Computed values

bare W(110), reaction FC6H4NH2 → C6H5FN* + H* (by N-H scission), 1.13 nm² cell / r²SCAN+rVV10 / atoms-in-molecules (AIM) charge of the reacting W atom at the transition state 0.28 e / atoms-in-molecules (AIM) charge of the reacting N atom at the transition state -1.19 e / atoms-in-molecules (AIM) charge of the reacting H atom at the transition state 0.02 e